Calculated properties

| compound | symmetry | measured | theory | result |
|---|---|---|---|---|
| orthorhombic Gd$_{7}$Ni$_{2}$Te$_{2}$ | Imm2 | - | r2SCAN+rVV10 | shear elastic modulus 28 GPa; Young's modulus E 73 GPa |
| triclinic In$_{9}$As$_{8}$N | P1 | - | r2SCAN | minimum site-exchange energy of two unlike atoms 2.25 eV |
| wurtzite zinc monoxide | - | ZnO (P63mc): saturation moment per atom = 0.0045 μB (298 K, defect-induced magnetism, 480 nm thick film, maximum versus thickness; bulk is diamagnetic, SQUID magnetometry) | r2SCANh | magnetization M 0.00 Bohr magnetons per atom |
| Mn2Se3 | C2/m | - | r2SCAN | magnetization M 1.60 Bohr magnetons per atom |